Computed values

AlBNP (space group P3m1, trigonal), P = 20 GPa; M06-2X; theoretical smallest direct gap 4.953 eV
MgYCuZn (space group F-43m); r2SCAN meta-GGA; density of states within about 0.2 eV of the Fermi level 0.495 states/eV per atom; mean Fermi velocity 5.665 10⁵ m/s